When Ag2BrCl in Cmmm is calculated with WC (remark: doubtful: it includes the strain energy of another functional's geometry), the energy relative to the composition-weighted average of AgCl and AgBr in their P42/mnm forms is 0.227 meV/atom.